r2SCAN gives rhombohedral Y$_2$Ni$_2$Ir$_5$ in R$\bar{3}$m an Im ε$_{inter}$ at ħω = 3 eV of 17 and an Im ε$_{inter}$ at ħω = 5 eV of 5.6.